DFT results

When tetragonal Ag$_{3}$Mg$_{2}$Nb (space group P4/mmm, #123) is calculated with HSE06 hybrid DFT, the formation energy is 0.02 eV per atom.
We ran DFT-LDA on Ta2HfMoP4 (space group P3m1) and found that its theoretical band gap is 0.00 eV.
When trigonal AgCaNi$_{2}$Zn$_{2}$ (space group P$\bar{3}$m1, #164) is calculated with HSE06 hybrid DFT, the density of states within about 0.2 eV of the Fermi level is 0.416 states/eV per atom.
We ran HSE06 hybrid DFT on tetragonal Ag$_{2}$Pt (space group I4/mmm, #139) and found that its theoretical band gap is 0.00 eV.
When monoclinic Cd$_{4}$OS$_{3}$ (space group Cm, #8) is calculated with HSE06 hybrid DFT, the theoretical band gap is 1.33 eV.
We ran GGA-PBEsol on tetragonal HfN$_{2}$OTi (space group I4mm, #107) (ε$_{biax}$ = +0.8% in the (110) plane) (remark: without LO-TO splitting) and found that its highest zone-center phonon frequency is 789 cm⁻¹.
We ran GGA-PBEsol on tetragonal Cd$_{4}$MgS$_{5}$ (space group I$\bar{4}$m2, #119) and found that its elastic constant C13 is 53.89 GPa, its elastic constant C33 is 71.75 GPa, its elastic constant C44 is 26.35 GPa, its Poisson's ratio (Hill average) is 0.367, its longitudinal speed of sound in a polycrystal is 4.399 km/s and its transverse speed of sound in a polycrystal is 2.017 km/s.
When tetragonal GeHfY (space group P4/nmm, #129) is calculated with HSE06 hybrid DFT, the formation energy is -0.76 eV per atom.
When zinc-blende AlSb is calculated with AM05, the theoretical smallest direct gap is 1.467 eV. Measurements on AlSb (F-43m) find a smallest direct gap of 2.3 eV (zincblende, 295 K, critical point E0, electroreflectance).
When MgCd4S2Te3 (space group R3m) is calculated with DFT-LDA, the volume is 29.5 Å³ per atom.
When Li2CaOS (space group P4/mmm) is calculated with MS-PBEl, the volume is 14.9 Å³ per atom.
When cubic AuSbSn (space group F$\bar{4}$3m, #216) is calculated with GGA-PBEsol, the formation energy is -0.07 eV per atom.
We ran r2SCAN meta-GGA on rhombohedral BaMgPdSr (space group R3m, #160) and found that its formation energy is -0.35 eV per atom.
We ran HSE06 hybrid DFT on ordered PbSbO₂I₀.₅Br₀.₅ (space group No. 6) and found that its mean distance from I to its 10 nearest neighbours is 3.675 Å and its mean distance from Br to its 10 nearest neighbours is 3.571 Å.
We ran r2SCAN meta-GGA on monoclinic CuNi$_{2}$Pd (space group P2/m, #10) and found that its density of states within about 0.4 eV of the Fermi level is 0.918 states/eV per atom, its spin polarisation near the Fermi level is -63.70 %, its highest zone-centre vibration of the computed cell is 303.0 cm⁻¹, its largest spin moment on one atom is 0.778 μB and its energy of mixing from PdNi and CuNi in the R-3m structure is 13.75 meV/atom.
When rhombohedral InC$_{3}$O$_{6}$H$_{3}$ (space group R3m, #160) is calculated with r2SCAN meta-GGA, the static dielectric constant is 18.8.
We ran DFT-LDA on monoclinic BiGaO$_{3}$ (space group Cm, #8) and found that its mean electron effective mass is 0.34 electron masses.
We ran SCAN+rVV10 on hexagonal ScZn$_{2}$ (space group P$\bar{6}$2m, #189) (remark: doubtful: the cell isn't fully relaxed) and found that its density of states within about 0.2 eV of the Fermi level is 0.419 states/eV per atom.
When tetragonal BiGaO$_{2}$S (space group P4mm, #99) is calculated with r2SCAN+D3(BJ), the mean electron effective mass is 0.31 electron masses.
When tetragonal AsIrLa (space group I4$_{1}$md, #109) (ε$_{biax}$ = +1% in the (100) plane) is calculated with GGA-PBEsol, the lowest optical phonon at the zone centre (negative if imaginary) is 60.11 cm⁻¹.
We ran HSE06 hybrid DFT on trigonal CNNb$_{2}$Ta$_{2}$ (space group P3m1, #156) and found that its density of states within about 0.2 eV of the Fermi level is 0.314 states/eV per atom, its shear modulus (Hill average) is 139.4 GPa, its Young's modulus (Hill average) is 357.3 GPa, its elastic constant C11 is 477.3 GPa, its elastic constant C12 is 160.3 GPa and its elastic constant C13 is 171.8 GPa.
We ran GGA-PBEsol on orthorhombic AgBiF$_{2}$S (space group Cmcm, #63) and found that its hole mass (harmonic mean over directions) is 1.458 m_e.
When rhombohedral Mg$_{2}$Ti$_{3}$ (space group R$\bar{3}$m, #166) ((0001) biaxial strain, ε$_{∥}$ = -2.4%, ε$_{⊥}$ = 0) is calculated with GGA-PBEsol, the density of states within about 0.2 eV of the Fermi level is 1.251 states/eV per atom, the spin polarisation near the Fermi level is 0.26 %, the largest spin moment on one atom is 0.725 μB, the energy relative to the unstrained cell is 12.82 meV/atom and the mean in-plane stress, positive in tension is -4.989 GPa.
We ran HISS on L12 NbRu$_{3}$ and found that its volume is 14.1 Å³ per atom.